DFT results

| Crystal | Case | Functional | Remark | Shortest Ru-Rh distance from the solute [angstrom] | Bader charge of the Ru solute [e] | Magnetic moment of the Ru solute (Hirshfeld) [Bohr magnetons] | Site volume of the Ru solute from Voronoi tessellation [Å3] |
|---|---|---|---|---|---|---|---|
| Ru segregated at the Σ5 (210)[001] symmetric tilt grain boundary in fcc Rh | site of lowest segregation energy, one solute atom per 0.81 nm² | DFT (r2SCAN) | - | 2.34 | 0.25 | 0.00 | 13.9 |
| Ru at the Rh(111)/α-Al$_2$O$_3$(0001) coincidence interface with Al-terminated α-Al$_2$O$_3$ | preferred site, area per solute 0.75 nm², surface cell ratio 3:1, relative rotation 30°, residual Al$_2$O$_3$ strain -2.2% / -2.2% | DFT (r2SCAN) | an idealized interface, with no sites tried inside the Al2O3; the host has moments that may be an artifact | 2.63 | 0.27 | 0.03 | 13.3 |